First-principles data

We ran AMSET without the carriers' screening of phonons (r2SCAN's bands fitted to HSE06's, with spin-orbit coupling) on rock-salt SrSe [#225] and found that its mobility of holes at 600 K by AMSET is 6 cm²/(V s), its peak power factor with holes at 600 K by AMSET is 4.0 μW/(cm K²), its Seebeck coefficient with 10¹⁹ holes per cm³ at 600 K by AMSET is 391 μV/K, its peak figure of merit with holes at 600 K for an assumed lattice is 0.20, its mobility of holes at 600 K by AMSET along the second-best axis is 6 cm²/(V s) and its rate at which polar phonons scatter holes in the pure crystal at 600 K is 373.2 per ps.